DFT results

When Si4GeC3 (space group P-43m, no. 215) is calculated with r²SCAN (remark: doubtful), the near-Fermi-level density of states (DOS, window half-width ≈ 0.4 eV) is 0.079 states/eV per atom. We ran GGA-PBE on a neutral H interstitial in LaB6 (space group Pm-3m) (28-atom cell) and found that its near-Fermi-level density of states (DOS, window half-width ≈ 0.4 eV) is 0.126 states/eV per atom.